Calculated properties

| Formula | Case | Theory | Remark | Result |
|---|---|---|---|---|
| amorphous Si3N4 with 4.3 NH2 and 4.3 NH per nm² | inhibitor layer of benzoic acid (bound by PhCOOH + NH2* → C7H5O2* + NH3), 1.16 nm² cell | r²SCAN+rVV10 | this method missed its lab check on layers' densities and losses; one patch of a glass that a learned potential made; the slab has a lower form | maximum coverage before sites run out or added molecules gain over 0.6 eV less than the first 4.3 molecules per nm² |
| a free-standing (-111) film of 5 cation layers cut from monoclinic (P21/c) ZrO2 | at -3% biaxial strain, bare | r²SCAN+rVV10 | not checked against measurements | mean cation–anion bond length in cation layer 1 (numbered from the surface, average of the two faces) 2.101 Å; mean cation–anion bond length in cation layer 2 (numbered from the surface, average of the two faces) 2.121 Å; mean cation–anion bond length in cation layer 3 (numbered from the surface, average of the two faces) 2.120 Å |
| gas-phase dissociative ionization e⁻ + SiH2(OEt) → SiH2⁺ + OEt + 2 e⁻ | - | r²SCAN-D4//ωB97X-D3(BJ) | not checked against measurements; a structure keeps a stray imaginary mode | thermodynamic threshold energy at 0 K 12.69 eV |
| clean Ru(0001) | reaction [C4H9O3P]H* + HfCp(NMe2)3 → [C4H9O3P]Hf(C5H5)(NMe2)2* + HNMe2 (HfCp(NMe2)3 = (cyclopentadienyl)tris(dimethylamido)hafnium) at a full inhibitor layer of butylphosphonic acid (bound by BuPO3H2 → PC4H10O3* + ½ H2; 5.7 per nm²), less one molecule per cell,, 1.57 nm² cell | r²SCAN+rVV10 | an unconfirmed saddle; the reference layer relaxed to a lower form | transition-state H–N distance (reacting atoms) 1.02 Å; transition-state Hf–O distance (reacting atoms) 2.80 Å; transition-state O–H distance (reacting atoms) 2.09 Å; transition-state Hf–N distance (reacting atoms) 2.32 Å |
| amorphous In-Ga oxide (In:Ga = 1:5) | O atom (bonded to 3 Ga; 3.37 Å from the defect) at an O vacancy (charge +2; the missing O was bonded to 3 Ga; nearest metals Ga at 2.0 Å, Ga at 2.1 Å, Ga at 2.5 Å, In at 3.0 Å and Ga at 3.3 Å) | LAK on r²SCAN geometries | such values missed their lab check; a learned potential made the glass | electric quadrupole coupling constant C_Q of the O-17 nucleus 4.42 MHz |
| gas-phase dissociative electron attachment e⁻ + PMe2(NCO) → PMe(NCO) + CH3⁻ | - | r²SCAN-D4//ωB97X-D3(BJ) | not checked against measurements | thermodynamic threshold energy at 0 K 2.86 eV |
| clean Mo(110) | MoCl5 adsorbed on a full inhibitor layer of 1,3-dimethylimidazol-2-ylidene (bound by IMe → C5H7N2* + ½ H2; 2.6 per nm²), less one molecule per cell,, 1.54 nm² cell | r²SCAN+rVV10 | not checked against measurements | molecular ΔE_ads (negative for binding) -5.79 eV |
| orthorhombic-phase Hf0.5Zr0.5O2 layer contacted on both sides by tungsten (001) | Hf atom (bonded to 6 O at 2.07 to 2.21 Å and 1 W at 3.67 Å; 2.5 Å into the orthorhombic Hf0.5Zr0.5O2 from the electrode's outer plane that the polarization points towards) in a stack | r²SCAN ΔSCF | atoms' shifts narrowly missed their lab check; one small model of the interface; a final state screened by an electron from the metal, up to 1 eV under the poorly screened one; the oxide's binding energies are probably too high | Fermi-referenced Hf 4f binding energy of the solid minus the vacuum-referenced value for HfF4 gas -8.73 eV |
| gaseous Mo(iPrCp)2H⁺ | singlet, rearranged, cation of: hydridobis(isopropylcyclopentadienyl)molybdenum | PBE0-D3(BJ)//ωB97X-D3(BJ) | a ground state's spin is unsure | singlet–triplet splitting ΔEST (triplet minus singlet, no ZPE) -0.01 eV |
| disordered RuO2 layer on Ru(0001), with 3.8 OH per nm² (a model of ruthenium's native oxide) | bis(dimethylamino)dimethylsilane adsorbed, 1.57 nm² cell | transition-state theory on optB88-vdW//r²SCAN+rVV10 | not checked against measurements; includes a change of the surface's moments; includes a rearrangement of the surface; its electronic state is in doubt; one patch of a glass that a learned potential made | Arrhenius activation energy Ea,des for desorption of the intact molecule, T = 250 °C 1.42 eV; log10 of the rate constant for non-dissociative desorption in s⁻¹ at 150 °C 3.3; log10 of the rate constant for non-dissociative desorption in s⁻¹ at 250 °C 6.5; log10 of the rate constant for non-dissociative desorption in s⁻¹ at 350 °C 8.7; log10 of the rate constant for non-dissociative desorption in s⁻¹ at 450 °C 10.2 |
| the reaction SiF3* → SiF2* + F* on Si-terminated CoSi2(111) | - | rev-vdW-DF2 | this method missed its lab check | Ea from the adsorbed reactant 0.67 eV |
| gaseous Mo(O)MeCl | name: chloro(methyl)oxomolybdenum | PBE0-D3(BJ)//ωB97X-D3(BJ) | the singlet is spin-contaminated, so the true gap is probably about twice this | Eel(S = 0) − Eel(S = 1) 0.33 eV |
| gas-phase dissociation Si(CH2tBu)Cl3 → Si(CH2tBu)Cl2 + Cl | - | ωB97M-V//ωB97X-D3(BJ) | not checked against measurements | bond dissociation energy at 0 K 4.83 eV |
| gaseous AlHMeCl | name: chlorohydrido(methyl)aluminium | ωB97M-V without VV10//ωB97X-D3(BJ) | not checked against measurements | static electronic polarizability (αxx + αyy + αzz)/3 8.02 Å³ |
| OH-terminated wz-CoO(0001), 5.7 bridge-bonded OH per nm², a model for cobalt's native oxide | H2 adsorbed on a full inhibitor layer of acetic acid (bound by AcOH + OH* → C2H3O2* + H2O; 5.7 per nm²), 1.40 nm² cell | optB88-vdW//r²SCAN+rVV10 | r2SCAN+rVV10 missed its lab check on layers' densities and losses; this method nearly closes the oxide's gap | molecular ΔE_ads (negative for binding) -0.11 eV |
| a-In–Ga–Zn–O with cation ratio In:Ga:Zn = 10:1:1 | O atom (bonded to 4 In; 3.40 Å from the defect) at an O vacancy (charge 0; the missing O was bonded to 2 In and 1 Ga; nearest metals Ga at 1.8 Å, In at 2.1 Å, In at 2.6 Å, In at 3.1 Å and In at 3.2 Å) | DFT (r2SCAN) | not checked against measurements; a learned potential made the glass; it may ionize in a larger cell; with the core hole its sign may differ | initial-state O 1s core-level binding energy shift relative to the O average in the defect-free film -0.36 eV; O 1s BE shift (initial state only, same atom, defective minus pristine) 0.03 eV |